Computed values

HfVS₄ (#164) by DFT-LDA (remark: doubtful) => N(E) within ~0.2 eV of EF 0.309 states/eV per atom, spin polarization near EF 65.88 %